Computed values

| Formula | Symmetry | Functional | Mean atomic volume [Å³ per atom] |
|---|---|---|---|
| ZrSn2O6 (zirconium tin oxide) | Pmn21, No. 31 | DFT-r2SCAN | 12.4 |